Task: estimate the r2SCAN meta-GGA result for LaMgPd2Zn2 (P-3m1, No. 164) (remark: metallic, and in good metals electrons carry most of the heat).
Answer: Pugh's ductility index (B/G) 2.82, speed of longitudinal sound waves 4.20 km s⁻¹, transverse sound velocity 2.06 km s⁻¹, average acoustic velocity 2.31 km s⁻¹, θ_Debye 256 K and amorphous limit of the lattice thermal conductivity 0.64 W/m·K

Q: What does r2SCAN meta-GGA give for CsLuW2O8 (P2/c, No. 13)?
A: The Pugh's ductility index (B/G) is 1.44, the speed of longitudinal sound waves is 3.40 km s⁻¹, the transverse sound velocity is 2.04 km s⁻¹, the average acoustic velocity is 2.26 km s⁻¹, the θ_Debye is 273 K and the amorphous limit of the lattice thermal conductivity is 0.69 W/m·K.

Task: estimate the r2SCAN+U result for CoMnCr2O6 (R3).
Answer: Pugh's ductility index (B/G) 2.01, speed of longitudinal sound waves 8.25 km s⁻¹, transverse sound velocity 4.51 km s⁻¹, average acoustic velocity 5.03 km s⁻¹, θ_Debye 702 K and amorphous limit of the lattice thermal conductivity 2.1 W/m·K

Task: estimate the r2SCAN meta-GGA result for Y4As3Se (I4/mmm, No. 139) (remark: metallic, and in good metals electrons carry most of the heat).
Answer: Pugh's ductility index (B/G) 1.44, speed of longitudinal sound waves 5.35 km s⁻¹, transverse sound velocity 3.21 km s⁻¹, average acoustic velocity 3.55 km s⁻¹, θ_Debye 364 K and amorphous limit of the lattice thermal conductivity 0.78 W/m·K

Task: estimate the r2SCAN meta-GGA result for Mn2Pd4Pt3 (C2/m) (remark: metallic, and in good metals electrons carry most of the heat).
Answer: Pugh's ductility index (B/G) 2.88, speed of longitudinal sound waves 4.46 km s⁻¹, transverse sound velocity 2.17 km s⁻¹, average acoustic velocity 2.44 km s⁻¹, θ_Debye 295 K and amorphous limit of the lattice thermal conductivity 0.81 W/m·K

Task: estimate the r2SCAN meta-GGA result for BaMg2P2 (I4/mmm, No. 139).
Answer: Pugh's ductility index (B/G) 1.89, speed of longitudinal sound waves 4.91 km s⁻¹, transverse sound velocity 2.73 km s⁻¹, average acoustic velocity 3.05 km s⁻¹, θ_Debye 314 K and amorphous limit of the lattice thermal conductivity 0.69 W/m·K

Task: estimate the r2SCAN meta-GGA result for Ca3MgZn8 (R3m, No. 160) (remark: metallic, and in good metals electrons carry most of the heat).
Answer: Pugh's ductility index (B/G) 1.86, speed of longitudinal sound waves 4.45 km s⁻¹, transverse sound velocity 2.49 km s⁻¹, average acoustic velocity 2.77 km s⁻¹, θ_Debye 311 K and amorphous limit of the lattice thermal conductivity 0.74 W/m·K

Task: estimate the r2SCAN meta-GGA result for Sr2RhSi3 (Fmmm) (remark: metallic, and in good metals electrons carry most of the heat).
Answer: Pugh's ductility index (B/G) 1.72, speed of longitudinal sound waves 5.28 km s⁻¹, transverse sound velocity 3.02 km s⁻¹, average acoustic velocity 3.36 km s⁻¹, θ_Debye 351 K and amorphous limit of the lattice thermal conductivity 0.78 W/m·K